Simulation summary

Compound & Symmetry & Method & Theoretical band gap [eV] & experiment \\
\hline
Cs$_{2}$PdF$_{6}$ & Fm$\bar{3}$m, #225 & HSE06 hybrid DFT & 4.56 & - \\
Li$_{2}$ZnGe$_{3}$ & Pna2$_{1}$, #33 & r2SCAN meta-GGA & 0.00 & - \\
Zn$_{2}$PbAs$_{2}$ & P$\bar{3}$m1, #164 & r2SCAN meta-GGA & 0.00 & - \\
3R-ZrCl$_{2}$ & R3m, #160 & HSE06 with spin-orbit coupling & 1.36 & - \\
KTaTe$_{2}$ & P$\bar{6}$m2, #187 & DD-r2SCANH with spin-orbit coupling & 0.83 & - \\
NbI$_{2}$Cl$_{3}$ & Pmmn, #59 & r2SCAN+rVV10 & 1.77 & - \\
SnClF & Pnma, #62 & HSE06 hybrid DFT & 4.18 & - \\
CaCl$_{2}$ & Pa$\bar{3}$, #205 & HSE06 hybrid DFT & 6.89 & CaCl2 (Pnnm): band gap 10.5 eV (single crystal, XPS and quantum yield) \\